crystal; symmetry; functional; largest lasting magnetic moment of any d shell in the paramagnetic regime [μB]; maximum instantaneous local moment of a d shell [μB]; quasiparticle mass enhancement 1/Z
CrRh8; #139; PBEsol+DMFT; 0.435; 2.202; 1.243